Simulation summary

| Crystal | System | Method | Density of states within about 0.2 eV of the Fermi energy [states/eV per atom] |
|---|---|---|---|
| NiAl5 | (110) thin film, roughly 8 angstroms thick | PBEsol | 0.454 |